r2SCAN+rVV10 predicts that Co2PdTa4Se12 (No. 12) has a partial DOS of Co 3d states at E_F per eV and Co atom of 0.049, a partial DOS of Pd 4d states at E_F per eV and Pd atom of 0.015, a partial DOS of Ta 5d states at E_F per eV and Ta atom of 0.13 and a partial DOS of Se 4p states at E_F per eV and Se atom of 0.030.
r2SCAN gives MoRh7 (Fm-3m) a partial DOS of Mo 4d states at E_F per eV and Mo atom of 0.89 and a partial DOS of Rh 4d states at E_F per eV and Rh atom of 0.96.
r2SCAN gives Rh6ZnP4 (P-6m2) a partial DOS of Rh 4d states at E_F per eV and Rh atom of 0.46, a partial DOS of Zn 3d states at E_F per eV and Zn atom of 0.006 and a partial DOS of P 3p states at E_F per eV and P atom of 0.21.
r2SCAN gives Sr2Pd3AuAs4 (No. 115) a partial DOS of Sr 4d states at E_F per eV and Sr atom of 0.21, a partial DOS of Pd 4d states at E_F per eV and Pd atom of 0.27, a partial DOS of Au 5d states at E_F per eV and Au atom of 0.14, a partial DOS of As 4s states at E_F per eV and As atom of 0.036 and a partial DOS of As 4p states at E_F per eV and As atom of 0.40.
r2SCAN predicts that La2Ir3Sn (No. 166) has a partial DOS of La 5d states at E_F per eV and La atom of 0.62, a partial DOS of La 4f states at E_F per eV and La atom of 0.10, a partial DOS of Ir 5d states at E_F per eV and Ir atom of 0.49, a partial DOS of Sn 5s states at E_F per eV and Sn atom of 0.089 and a partial DOS of Sn 5p states at E_F per eV and Sn atom of 0.30.
r2SCAN gives Ag5GaAl6 (No. 12) a partial DOS of Ag 4d states at E_F per eV and Ag atom of 0.057, a partial DOS of Ga 4s states at E_F per eV and Ga atom of 0.055, a partial DOS of Ga 4p states at E_F per eV and Ga atom of 0.27 and a partial DOS of Al 3p states at E_F per eV and Al atom of 0.25.
r2SCAN predicts that CeCm4O10 (No. 139) has a partial DOS of Ce 5d states at E_F per eV and Ce atom of 0.020, a partial DOS of Ce 4f states at E_F per eV and Ce atom of 0.075, a N_6d(E_F) of curium in states/(eV·Cm atom) of 0.029, a N_5f(E_F) of curium in states/(eV·Cm atom) of 0.72 and a partial DOS of O 2p states at E_F per eV and O atom of 0.37.
r2SCAN predicts that CaAgAu2Ga2 (P-3m1) has a partial DOS of Ca 3d states at E_F per eV and Ca atom of 0.27, a partial DOS of Ag 4d states at E_F per eV and Ag atom of 0.057, a partial DOS of Au 5d states at E_F per eV and Au atom of 0.079, a partial DOS of Ga 4s states at E_F per eV and Ga atom of 0.062 and a partial DOS of Ga 4p states at E_F per eV and Ga atom of 0.47.